Hg₂Tl₆SeS₂ (space group C2/m) by r2SCAN+rVV10 => theoretical energy band gap 0.13 eV
CaCmV₂O₆ (space group Pc) by hybrid DFT (HSE06) => theoretical energy band gap 1.71 eV
Ba2PuZrO6 (space group Fm-3m) by hybrid DFT (HSE06) => theoretical energy band gap 3.74 eV
Sc₄RhCu₂Ag (space group R3̄m) by DFT (r2SCAN) => theoretical energy band gap 0.00 eV
Eu2AgTe4 (space group P-4m2) by hybrid DFT (HSE06) => theoretical energy band gap 0.00 eV
AgPdAuF₆ (space group P4₂nm) by hybrid DFT (HSE06) => theoretical energy band gap 1.23 eV
ordered Ta₀.₈₁₂₅Nb₀.₁₈₇₅ (space group Amm2) by DFT (r2SCAN) => theoretical energy band gap 0.00 eV
Cs₇Au₄F (space group C2/m) by DFT (r2SCAN) => theoretical energy band gap 0.00 eV
chlorargyrite (silver chloride) by hybrid DFT (HSE06) => theoretical energy band gap 2.41 eV [observed: band gap 3.2 eV (indirect)]
PbTi2O6 (space group C2/m) by GW (G0W0@r2SCAN) => theoretical energy band gap 2.24 eV
RbBeScO₃ (space group P2₁/m) by hybrid DFT (HSE06) => theoretical energy band gap 5.79 eV
La₂CoScO₆ (space group Fm3̄m) by hybrid DFT (HSE06) => theoretical energy band gap 4.20 eV